First-principles data

r2SCAN predicts that LuScAs2O8 [I-4m2] (shear strain of +4.5% between the [001] and [100] directions) (remark: doubtful: two programs disagree under PBEsol) has a shortest distance from As to its first shell of neighbours of 1.674 Å and a longest distance from As to its first shell of neighbours of 1.694 Å.

r2SCAN gives GaAl5P5As [Cm] a shortest distance from As to its first shell of neighbours of 2.425 Å and a longest distance from As to its first shell of neighbours of 2.439 Å.

r2SCAN predicts that Ga3AlNAs3 [Pm] has a shortest distance from As to its first shell of neighbours of 2.358 Å and a longest distance from As to its first shell of neighbours of 2.560 Å.

r2SCAN predicts that InAl2GaAsBi3 [Pm] has a shortest distance from As to its first shell of neighbours of 2.528 Å and a longest distance from As to its first shell of neighbours of 2.682 Å.